DFT results

crystal & space group & system & method & remark & substitution energy E$_{sub}$ [eV] \\
\hline
Hf$_2$MoSiC$_4$ & P3m1 & $\mathrm{Ta_{Hf}}$ center (site 1 of 2), substituted fraction x = 1/8 & GGA-PBE & doubtful: it includes the strain energy of another functional's geometry & 0.39 \\
ordered Hf$_{0.6}$Zr$_{0.4}$Se$_2$ & P-3m1 & $\mathrm{Te_{Se}}$ center (site 1 of 5), substituted fraction x = 1/30 & r²SCAN & doubtful: it includes the strain energy of another functional's geometry & 0.89 \\
InGa3Te4 & P3m1 & Sn substituting for In, 1 in 4 & rev-vdW-DF2 & doubtful: it includes the strain energy of another functional's geometry & 0.71 \\
ordered WS$_{1.5}$Te$_{0.5}$ & P3m1 & $\mathrm{As_{S}}$ center (site 3 of 3), substituted fraction x = 1/12 & PET-OMAD-S (machine-learned potential) & doubtful: it includes the strain energy of another functional's geometry & 1.43 \\
ordered In$_{0.5}$Al$_{0.5}$P$_{0.5}$As$_{0.5}$ & P3m1 & $\mathrm{Ge_{P}}$ center, substituted fraction x = 1/9 & SevenNet-0 (machine-learned potential) & - & 1.00 \\
TiTaAl$_6$ & P4/mmm & $\mathrm{Si_{Al}}$ center (next to 8 Al, 2 Ta and 2 Ti), substituted fraction x = 1/24 & GGA-PBEsol & - & -0.14 \\
Li$_2$CuP & P6$_3$/mmc & $\mathrm{Mg_{Li}}$ center, substituted fraction x = 1/16 & r²SCAN & - & 0.97 \\
GeSSe & - & I substituting for Se in a sheet, 1 in 12 & LDA & doubtful: it includes the strain energy of another functional's geometry & -0.97 \\
ordered CsMgBr1.5I1.5 & P-6m2, #187 & point defect Ag(Mg), 1 in 6 & GGA-PBEsol & - & 3.62 \\
ordered W$_{0.5}$Mo$_{0.5}$Se$_2$ & P-6m2 & $\mathrm{Bi_{W}}$ center, +2.4% (0001) epitaxial strain, dopant fraction 1/4 & LDA & doubtful: it includes the strain energy of another functional's geometry & 4.47 \\
3C-SiC & F-43m & B substituting for Si, 1 in 16 & PW91 & doubtful: it includes the strain energy of another functional's geometry & 2.18 \\
TaRe$_2$ & I4/mmm & $\mathrm{Hf_{Re}}$ center, substituted fraction x = 1/18 & MACE-MPA-0 (machine-learned potential) & - & -1.00 \\
ordered Al$_{0.25}$In$_{0.75}$P & P-43m & $\mathrm{Ge_{Al}}$ center, substituted fraction x = 1/4 & r²SCAN & - & 2.39 \\
delta-Al$_3$Ni$_2$ & - & $\mathrm{Zn_{Al}}$ center (11-fold site), substituted fraction x = 1/18 & PET-OMat-S (machine-learned potential) & - & 0.77 \\
NbWMo & P3m1 & $\mathrm{Zr_{Nb}}$ center, substituted fraction x = 1/9 & r²SCAN & - & 0.59 \\
ordered Ge$_{0.5}$Si$_{2.5}$N$_4$ & I-4 & $\mathrm{Ga_{Si}}$ center (site 2 of 2), substituted fraction x = 1/10 & PBE+D3(BJ) & doubtful: it includes the strain energy of another functional's geometry & 2.82 \\
FeNiB$_2$ & Amm2 & $\mathrm{Cu_{Fe}}$ center, substituted fraction x = 1/6 & PET-OMat-S (machine-learned potential) & - & 1.35 \\
SrPb$_3$S$_2$Se$_2$ & R-3m & $\mathrm{K_{Sr}}$ center, substituted fraction x = 1/4 & GGA-PBE & - & 2.49 \\
Si$_3$CGe$_2$ & I-4m2 & $\mathrm{N_{C}}$ center, substituted fraction x = 1/5 & SevenNet-l3i5 (machine-learned potential) & - & -0.79 \\
ScTaB$_4$ & Pmmm & $\mathrm{Zr_{Sc}}$ center, substituted fraction x = 1/4 & GGA-PBE & - & 0.12 \\
B1 lanthanum monotelluride & - & $\mathrm{Br_{Te}}$ center, substituted fraction x = 1/16 & SevenNet-l3i5 (machine-learned potential) & - & 0.43 \\
half-Heusler ZrCoSb & - & $\mathrm{S_{Sb}}$ center, substituted fraction x = 1/8 & r²SCAN & - & 1.20 \\
Ga2AlN3 & P3m1 & C substituting for N (next to 4 Ga), under +4.5% of biaxial strain in the (0001) plane ({111} on the underlying cubic axes), 1 in 12 & MACE-MPA-0 (machine-learned potential) & - & 2.45 \\
CaF2-type AuIn$_2$ & - & $\mathrm{Pd_{Au}}$ center, substituted fraction x = 1/8 & r²SCAN & doubtful & -0.51 \\